{"formula": "dissociation of an isolated RuOF4 molecule into RuF4 and O⁻ upon capture of a free electron", "xc": "ωB97M-V//ωB97X-D3(BJ)", "remark": "not checked against measurements; unsure, as CCSD(T) disagrees", "thermodynamic threshold (T = 0 K) [eV]": 1.74}
{"formula": "gas-phase ion-pair formation e⁻ + As(tBu) → As⁻ + tBu⁺ + e⁻", "xc": "CCSD(T)//ωB97X-D3(BJ)", "remark": "not checked against measurements", "thermodynamic threshold (T = 0 K) [eV]": 8.10}
{"formula": "Si", "case": "substitutional vanadium, charge 0, spin 1/2, about D2d symmetry, nucleus: V with 4 Si at 2.45 to 2.46 Å, part of the defect and with the most spin", "xc": "HSE", "remark": "not checked against measurements; the ground state is unsure; sensitive to the k-mesh", "⁵¹V quadrupolar coupling constant [MHz]": -5.10, "EFG asymmetry parameter η": 0.00}
{"formula": "an isolated pair of neutral F and Sn atoms", "case": "lowest electronic state found, the interaction energy over the bare nuclei's repulsion", "xc": "scalar-relativistic r²SCAN", "remark": "not checked against measurements", "screening function at an interatomic distance of 0.5 Å": 0.0695, "screening function at an interatomic distance of 0.6 Å": 0.0467, "screening function at an interatomic distance of 0.7 Å": 0.0322, "screening function at an interatomic distance of 0.8 Å": 0.0227, "screening function at an interatomic distance of 0.9 Å": 0.0163, "screening function at an interatomic distance of 1 Å": 0.0113}
{"formula": "gas-phase ion-pair formation e⁻ + CNMe → NMe⁺ (rearranged) + C⁻ + e⁻", "case": "parent molecule: methyl isocyanide", "xc": "B2GP-PLYP-D3(BJ)//ωB97X-D3(BJ)", "remark": "not checked against measurements", "thermodynamic threshold (T = 0 K) [eV]": 15.13}
{"formula": "quartz (SiO2)", "sg": "P3_221", "case": "vacancy-arsenic pair (V_O–As_Si), net spin moment: 1 μB for charge +2, 0 μB for charge +1, metastable defect configuration for charge +2", "xc": "r²SCAN", "remark": "one charge would lose its carrier to a band; from an extrapolated curve; such values missed their lab check", "lattice relaxation energy in charge state +2, starting from the relaxed structure of charge state +1 [eV]": 1.10, "Huang–Rhys factor on the q = +2 potential energy surface, starting from the q = +1 structure": 35}
{"formula": "glassy InGaZnO4", "case": "In atom (with a share of the trapped electrons; neighbours O at 2.14, 2.17, 2.19, 2.21 and 2.24 Å; nearest metal Ga at 2.74 Å; 4.63 Å from the defect) at interstitial H (charge -1; as a hydroxyl; nearest metals Ga at 2.5 Å, Ga at 2.7 Å, In at 2.8 Å, Ga at 3.2 Å and Zn at 3.2 Å)", "xc": "r²SCAN ΔSCF", "remark": "not checked against measurements; a learned potential made the glass; it may ionize in a larger cell; metals trap two of the electrons, and in HSE06 such forms are almost never as stable as charge +1; includes a lasting rearrangement of the glass; without the cell's charged background, about 0.2 eV higher per unit of positive charge", "ΔEB(In 3d) with respect to the pristine-film In average [eV]": -0.54}
{"formula": "an isolated pair of neutral O and Tc atoms", "case": "lowest electronic state found, relative to the separate atoms", "xc": "scalar-relativistic Hartree-Fock", "remark": "not checked against measurements", "interaction energy at a separation of 0.15 Å [eV]": 11257.2, "interaction energy at a separation of 0.2 Å [eV]": 6611.6, "interaction energy at a separation of 0.25 Å [eV]": 4144.4, "interaction energy at a separation of 0.3 Å [eV]": 2704.0, "interaction energy at a separation of 0.35 Å [eV]": 1835.9, "interaction energy at a separation of 0.4 Å [eV]": 1294.9}
{"formula": "Ge diffusion along the Σ7(321)[-111] STGB in fcc Au", "xc": "RPBE", "remark": "the same calculation in r2SCAN missed its lab check", "Q along [-111] (formation + migration) [eV]": 0.58, "Q along [1-45] (formation + migration) [eV]": 0.58}
{"formula": "bimolecular gas-phase abstraction step H + MoF5 → MoF4 + HF", "xc": "PBE0-D3(BJ)//ωB97X-D3(BJ)", "remark": "the same calculation in ωB97M-V missed its lab check on transition metals' reaction enthalpies", "ΔH of reaction at 298 K [kJ mol⁻¹]": -168.1}
{"formula": "first transition state in the aqueous cleavage of the Si-N bond of Si(NH2)3-NH2 (a cluster model of silicon nitride) by acetic acid", "case": "3 further explicit waters, etchant at 1 mol/L, associative path; at this point: Si-O forms", "xc": "ωB97M-V/SMD//B3LYP-D4", "Si–N(leaving group) Wiberg bond index": 0.54, "intrinsic atomic orbital partial charge on the central silicon atom [e]": 1.72, "IAO charge on the leaving N [e]": -0.79, "Wiberg bond index (WBI) for the incipient Si–O bond": 0.25}
{"formula": "scandium-doped HfO2 in the polar Pca2_1 phase, Sc on 12.5% of cation sites with compensating V_O on 3.12% of O sites", "case": "(001)-oriented film at +2% biaxial strain, single Hf28Sc4O62 special quasirandom structure", "xc": "r²SCAN+rVV10", "average Bader charge per Sc atom [e]": 2.12, "average Bader charge per Hf atom [e]": 2.73, "average Bader charge per O atom [e]": -1.37}
{"formula": "isolated neutral Sc–Re diatomic system", "case": "lowest-energy state found, classical scattering from the repulsive branch, as a function of c.m. collision energy", "xc": "scalar-relativistic LDA", "remark": "not checked against measurements", "momentum-transfer cross section at 100 eV [Å²]": 3.91, "momentum-transfer cross section at 300 eV [Å²]": 2.58, "momentum-transfer cross section at 1000 eV [Å²]": 1.48, "momentum-transfer cross section at 3000 eV [Å²]": 0.787}
{"formula": "Al3Ti", "sg": "I4/mmm", "case": "0.2 at.% excess Ti, D022 structure", "xc": "PBEsol + transition-state theory with r²SCAN vibrations", "remark": "the same calculation in r2SCAN missed its lab check on diffusion in compounds; a lower path may exist", "activation energy for net-transport (non-tracer) diffusion of Ti along the c axis at 300 °C [eV]": 3.51, "log10 of the mass-transport (non-tracer) diffusion coefficient of Ti along the c axis in cm²/s at 100 °C": -49.8, "log10 of the mass-transport (non-tracer) diffusion coefficient of Ti along the c axis in cm²/s at 300 °C": -33.2, "log10 of the mass-transport (non-tracer) diffusion coefficient of Ti along the c axis in cm²/s at 400 °C": -28.6}
{"formula": "Cl-covered Si(001)-2×1", "case": "neutral Sb atom on Si's site, 2.36 nm² cell", "xc": "HSE06-D3(BJ)//r²SCAN+rVV10", "remark": "r2SCAN+rVV10 missed its lab check; its electronic state is in doubt", "E_seg, 9th → 6th layer (negative if favorable) [eV]": 0.00, "segregation energy from the ninth atomic layer to the top atomic layer, with that site's Cl gone to the gas as ½ Cl2 (negative if favourable) [eV]": 0.45}
{"formula": "wurtzite Al0.75Sc0.25N with La on 16.7% of the cation sites", "case": "(0001) film at +3% biaxial strain, one quasi-random Al28Sc12La8N48 cell, uniform polarization reversal through the layered hexagonal structure", "xc": "r²SCAN+rVV10", "remark": "this method missed its lab check; real films switch at far lower fields", "Ec,int from the path's maximum slope, forward direction [MV/cm]": 19.7, "backward intrinsic coercive field (maximum-slope estimate from the switching path) [MV/cm]": 20.9}
{"formula": "antipolar orthorhombic (Pbca) Hf0.5Zr0.5O2 doped with 6.25 cat.% Ti", "case": "lattice-matched to the polar phase's (001) plane under -1% biaxial strain, own minimum-energy orientation, cation disorder from a single Hf15Zr15Ti2O64 SQS", "xc": "HSE06 on r²SCAN+rVV10 geometries", "remark": "not checked against measurements", "total energy relative to the ferroelectric orthorhombic (Pca2_1) film [meV per formula unit]": -14.5}
{"formula": "gaseous PH2I", "case": "name: iodophosphine", "xc": "CCSD(T)//ωB97X-D3(BJ)", "remark": "not checked against measurements", "first adiabatic ionization energy [eV]": 9.24, "EA_v [eV]": 0.04, "electron affinity E(optimized neutral) − E(optimized anion) [eV]": 1.18, "E(neutral) − E(anion) at the anion's equilibrium geometry [eV]": 2.17}
{"formula": "gas-phase dissociation C6F14⁺ → n-C3F7⁺ + n-C3F7", "case": "parent molecule: perfluorohexane", "xc": "ωB97M-V//ωB97X-D3(BJ)", "remark": "not checked against measurements", "energy change on dissociation at 0 K [eV]": 1.00}
{"formula": "uptake of one C2H5NO2 molecule by [Ti(C2H4NO2)(OH)3(H2O)](aq) to produce [Ti(C2H4NO2)2(OH)2](aq) with loss of 2 H2O", "case": "ligand, in any protonation state: glycinate", "xc": "r²SCAN-D4/SMD//B3LYP-D4 with no outer waters", "remark": "not checked against measurements, and ωB97M-V/SMD's mean absolute error on binding constants is 8.1 log units", "base-10 logarithm of the equilibrium constant at 25 °C": 2.6}
{"formula": "amorphous In-Ga-O with In:Ga = 1:1", "case": "In atom (neighbours O at 2.09, 2.10, 2.13 and 2.29 Å; nearest metal Ga at 3.10 Å; 1.94 Å from the defect) with the most spin in its sphere at an O vacancy (charge +1; the missing O was bonded to 1 In and 2 Ga; nearest metals Ga at 1.7 Å, In at 1.9 Å, Ga at 2.5 Å, Ga at 3.3 Å and In at 3.4 Å)", "xc": "HSE06 on r²SCAN geometries", "remark": "a learned potential made the glass; this form is never the stable one in HSE06", "s contribution to the local spin moment in the PAW sphere [electrons]": 0.080, "atomic p spin population (PAW sphere) [electrons]": 0.083, "d-orbital spin population in the atom's PAW sphere [electrons]": 0.010}
{"formula": "SiMe3(OH) adsorbed on TiN(111), with a full layer of NH in the places of the next N", "case": "molecularly adsorbed at 1.08 per nm²", "xc": "rev-vdW-DF2", "remark": "not checked against measurements; an idealized termination", "energy of adsorption, negative when adsorption is favorable [eV]": -0.55}
{"formula": "CHC(O)CHC(C)O* + O* -> CC(O)CHC(C)O* + OH* on Mo (111)", "xc": "RPBE//rev-vdW-DF2", "activation barrier from reactants adsorbed at infinite separation [eV]": 1.08}
{"formula": "aqueous conversion of [Y(HPO4)(H2O)7]⁺ (dodecahedral, singlet, ligand bound by 1 phosphoryl O, protonated at phosphoryl O) to [Y(HPO4)(H2O)7]⁺ (square antiprismatic, singlet, ligand bound by 1 phosphoryl O, protonated at phosphoryl O)", "case": "ligand, in any protonation state: phosphate", "xc": "ωB97M-V/SMD//B3LYP-D4 with 12 explicit outer waters and a learned potential's vibrations", "remark": "not checked against measurements; unsure by about 10 kJ/mol", "standard-state Gibbs free energy change (25 °C) [kJ mol⁻¹]": 3.0}